Simulation summary

- Al(110) surface carrying 13.3 adsorbed sulfur atoms per nm², with no termination before adsorption, cell area 0.90 nm²: r2SCAN+rVV10 (remark: a rebuilt layer, which a real surface needn't reach; from a provisional projection) baseline mean ICOHP per surviving Al–Al back bond, prior to modification, surface Al that goes on to bond 1 added S -1.67 eV, mean ICOHP of the intact Al–Al back bonds after modification, for surface Al bonded to 1 added S -1.93 eV